Nb1 Si6 Ti2 (space group No. 21), neutral Nb-on-Si antisite defect (10-fold site), 36-atom simulation cell, with respect to the elemental phases
functional: PBEsol
formation energy: 2.18 eV

RuCoGaGe (space group F-43m), (110) surface, 10.4 Å film
functional: r2SCAN+rVV10
computed bandgap: 0.00 eV

Cr1 Cs2 I6 Li1 (space group No. 164), neutral Cs vacancy, 30-atom simulation cell, with respect to the elemental phases
functional: r2SCAN
formation energy: 4.64 eV

Ni2 Pt1 (space group No. 12), (100) facet, 7.7 Å thick
functional: r2SCAN
WF: 4.54 eV

As1 Ir1 O1 Y1 (space group No. 129), neutral Ir vacancy, 32-atom host supercell
functional: r2SCAN
average outward displacement of the defect's nearest neighbors: -0.211 Å
largest displacement magnitude among host-lattice atoms: 0.212 Å

silver aluminum sulfide (space group No. 156), Ru replacing Ag, 1-in-9 replacement
functional: HSE06
substitution energy E_sub: 1.82 eV

Ag1 Bi1 Ca1 (space group No. 186), (101̄0) facet, 12.5 Å thick
functional: LDA
CBM depth below vacuum: 4.37 eV

Lu4 O15 Se1 V4 (space group No. 1)
functional: r2SCAN
cell parameter a: 6.554 Å
cell length b: 6.725 Å
lattice constant c: 7.267 Å

ZrMoSeTe3 (space group P3m1), P substituting for Te (site 3 of 3), 1 in 12
functional: rVV10
density of states within about 0.4 eV of the Fermi energy: 0.409 states/eV per atom

alumina (space group No. 15), (010) facet, 5.7 Å thick
functional: LDA
computed bandgap: 3.39 eV
experimental value: bulk Al2O3 (α, R-3c): band gap = 8.8 eV (direct)

Ba2 Nb2 O7 (space group No. 12), La replacing Ba, 1-in-6 replacement
functional: MS-PBEl
computed largest E_g near the Fermi energy: 4.591 eV
computed energy gap between occupied and unoccupied states: 0.000 eV

Ni1 Y2 Zn1, thin film exposing the (110) face, about 10 Å thick, with scandium in place of the outermost yttrium
functional: PBEsol
density of states within about 0.2 eV of the Fermi energy: 0.834 states/eV per atom

O6 Rh2 W1 (space group No. 136), (001) facet, 18.0 Å thick
functional: BLYP
WF: 4.06 eV

3R-ScCuO₂, Lu replacing Sc, 1-in-7 replacement
functional: PBEsol
substitution energy E_sub: 0.27 eV

Ta3TiVC5 (space group R3m), Zr substituting for Ta (site 3 of 3), 1 in 12
functional: PBEsol
remark: doubtful: the cells may differ in a second way, such as a distortion that only some of them made, so their differences needn't come from the stated change
substitution energy E_sub: -0.41 eV

Si5C (space group P2/m), Sb substituting for Si (site 3 of 5), 1 in 20
functional: rVV10
density of states within about 0.4 eV of the Fermi energy: 0.117 states/eV per atom

perovskite sodium iron trifluoride, (100) facet, 11.3 Å thick
functional: HSE06
maximum site-projected spin moment: 3.590 μB

Co1 Ni4 Pt2 (space group No. 160), (112̄0) facet, 3.9 Å thick
functional: r2SCAN+rVV10
density of states within about 0.2 eV of the Fermi energy: 0.915 states/eV per atom
spin polarization near the Fermi level: -54.93 %
maximum site-projected spin moment: 2.189 μB

Ga1 Sc2 Sn3 (space group No. 141), (001) facet, 15.1 Å thick
functional: optPBE-vdW
density of states within about 0.2 eV of the Fermi energy: 0.570 states/eV per atom

Ag2 Ca3 Pd7 (space group No. 12), neutral Ag vacancy, 36-atom simulation cell, with respect to the elemental phases
functional: PET-OMat-S (machine-learned potential)
formation energy: 0.78 eV

Al7 As4 P3 (space group No. 1)
functional: DD-r2SCANH
computed largest E_g near the Fermi energy: 2.296 eV
computed energy gap between occupied and unoccupied states: 2.296 eV

C7 Hf1 Nb2 Ta4 (space group No. 12), neutral C vacancy (next to 2 Hf, 1 Nb and 3 Ta), 28-atom simulation cell, with respect to the elemental phases
functional: MS0
remark: doubtful: it includes the strain energy of another functional's geometry
formation energy: 0.53 eV

Pb1 S2 Sn1 (space group No. 2), Ga replacing Sn, 1-in-8 replacement
functional: MACE-MPA-0 (machine-learned potential)
substitution energy E_sub: 0.26 eV

In1 P1 Sr1 (space group No. 129)
functional: r2SCAN
B_0: 39 GPa

In4 La1 Pd2 Y1 (space group No. 38), (010) facet, 6.8 Å thick
functional: r2SCAN+D3(BJ)-ATM
WF: 3.84 eV

CdHgZnSe3 (space group Cm), (010) surface, 4.2 Å film
functional: PET-OMat-S (machine-learned potential)
surface energy: 0.17 J m⁻²

hcp cobalt, (0001) facet, 6.0 Å thick
functional: r2SCAN
surface energy: 2.31 J m⁻²
experimental value: Co (β (HCP), P63/mmc): mean surface energy = 2.1 J/m²

Bi2 Hf3 Zn1 Zr3 (space group No. 157), Si replacing Bi, 1-in-12 replacement
functional: BEEF-vdW
remark: doubtful: it includes the strain energy of another functional's geometry
substitution energy E_sub: -0.92 eV

LaY2Sc3O9 (space group P1), Ca substituting for Y (site 1 of 2), 1 in 4
functional: r2SCAN
computed largest E_g near the Fermi energy: 3.570 eV
computed energy gap between occupied and unoccupied states: 0.304 eV

CrB-type ZrAl (space group Cmcm), Ta substituting for Zr, 1 in 12
functional: optB88-vdW
remark: doubtful: it includes the strain energy of another functional's geometry
substitution energy E_sub: 0.69 eV

Ga2MnWO8 (space group Cmmm), neutral H interstitial, 24-atom cell
functional: r2SCAN
net spin magnetisation per cell: 7 μB
maximum site-projected spin moment: 3.341 μB

Rb2HgC4N4 (space group Fd-3m), P substituting for C, 1 in 16
functional: HSE06
cell parameter a: 9.452 Å
lattice constant c: 13.34 Å
mean dopant–nearest-neighbour distance: 1.520 Å
atomic volume change ΔΩ/Ω_0: 0.972 %